First-principles data

outward F diffusion at the mixed Ru/Si-terminated (110) surface of CsCl-type RuSi, F areal density 1.4 nm⁻², from the energetically preferred site 2.15–4.3 Å below the surface to that in the top 2.15 Å by RPBE on rescaled rev-vdW-DF2 geometries (remark: not checked against measurements; the shallow and deep sites lie at nearly one depth) → overall barrier (without zero-point energy) 0.12 eV